Calculated properties

r²SCAN, against HSE06's band edges run on Hf2GeSiO8 (I-4), interstitial Ne finished: acceptor ionization energy ΔE_A from the valence band edge = 5.23 eV, deepest defect level measured from the nearest band edge = 1.23 eV
a hydrogen-like model (on r²SCAN's band mass) run on antifluorite Be2C, B_C (remark: a hydrogen-like estimate) finished: acceptor ionization energy ΔE_A from the valence band edge = 0.05 eV, deepest defect level measured from the nearest band edge = 0.05 eV
r²SCAN, against HSE06's band edges run on ordered In0.5Al0.5P (#122), Ca_In finished: acceptor ionization energy ΔE_A from the valence band edge = 0.43 eV, deepest defect level measured from the nearest band edge = 0.43 eV
r²SCAN+rVV10, against HSE06's band edges run on Sn2Al2GaInZn2N8 (#7), Zn_Ga (remark: with a trapped carrier that spread in a larger cell) finished: acceptor ionization energy ΔE_A from the valence band edge = 0.50 eV, deepest defect level measured from the nearest band edge = 0.50 eV